{"formula": "GeO6TeZn", "sg": "No. 149", "xc": "GGA-PBE", "me* [m₀]": 0.25}
{"formula": "AlAs2Cs2Rb", "sg": "No. 72", "xc": "r²SCAN+rVV10", "atomic volume [Å^3/atom]": 35.2}
{"formula": "wolframite-type MgWO4", "sg": "P2/c", "xc": "a calculation of effective masses (r²SCAN on HSE06's structure, without spin-orbit coupling)", "smallest principal effective mass of holes [m₀]": 2.23, "highest hole effective mass in any crystal direction [m₀]": 5.17, "separation ΔE between the top valence band and the next lower band at the hole band edge [eV]": 0.24, "smallest vertical gap to the next band up among states near the conduction band edge [eV]": 0.33, "minimum energy spacing between the highest and second-highest valence bands near the band edge [eV]": 0.00}
{"formula": "yellow-phase CsSnI3", "sg": "Pnma", "xc": "HSE06", "theoretical VBM–CBM gap [eV]": 2.68}
{"formula": "antimony sulfide", "sg": "No. 11", "xc": "HSE06", "theoretical min. direct gap [eV]": 1.48, "experimental value": "Sb2S3 (Pnma): smallest direct gap = 1.72 eV (single crystal, optical absorption)"}
{"formula": "brannerite-type CdV2O6", "sg": "C2/m", "xc": "G0W0 with spin-orbit coupling", "theoretical VBM–CBM gap [eV]": 3.75}
{"formula": "AuC3K", "sg": "No. 164", "xc": "r²SCAN+rVV10", "lowest plasma energy Ep over electric-field directions [eV]": 0.66, "planar-surface αs [%]": 57, "plasmonic figure of merit −ε′/ε″ at 633 nm": 0.00, "reflectivity R(λ = 633 nm) [%]": 38}
{"formula": "TlSr2NbO6", "sg": "P21/c", "xc": "r²SCAN", "formation energy [eV/atom]": -2.60}
{"formula": "GeIrLi4", "sg": "No. 71", "xc": "r²SCAN", "atomic volume [Å^3/atom]": 13.6}
{"formula": "CaHITe", "sg": "No. 31", "xc": "G0W0 with spin-orbit coupling", "theoretical VBM–CBM gap [eV]": 4.89}
{"formula": "barium hydride", "sg": "No. 129", "xc": "HSE06", "theoretical min. direct gap [eV]": 4.38}
{"formula": "ThSbTe", "sg": "Immm", "case": "wavelength: 633, thickness: 10", "xc": "GGA-PBE", "lowest plasma energy Ep over electric-field directions [eV]": 0.44, "optical transmission window width above the lowest-energy plasmon [eV]": 0.00, "reflectivity R(λ = 633 nm) [%]": 41, "plasmonic figure of merit −ε′/ε″ at 633 nm": 0.00, "color coordinate L*": 73, "a*": -3}
{"formula": "NbSW", "sg": "No. 129", "xc": "r²SCAN", "volumetric mass density [g cm⁻³]": 10.09, "formation energy with respect to competing phases [meV/atom]": 212, "cohesive energy [eV/atom]": 6.35, "N(EF) [per eV per atom]": 0.66}
{"formula": "AuCuNa4", "sg": "No. 97", "xc": "r²SCAN", "atomic volume [Å^3/atom]": 24.1}
{"formula": "CaIn2Sn", "sg": "P4/mmm", "xc": "r²SCAN", "atomic volume [Å^3/atom]": 26.1}
{"formula": "Ac3IrPt2Sn3", "sg": "No. 189", "xc": "r²SCAN", "formation energy [eV/atom]": -1.03}